a Ge dangling bond (backed by two O and one Ge) near the interface of GeO2 on Ge(001) (model 2), 1.1 Å into the amorphous GeO2 from interface 1, total charge 0, reaction: Ge• + HF → Ge-F + H by HISS (remark: one path at one site in one model; an end point may not be fully relaxed; not checked against measurements) → EFS − E(DB⁰) − E(HF, gas) 0.90 eV, reaction energy from isolated reactants to isolated products 0.84 eV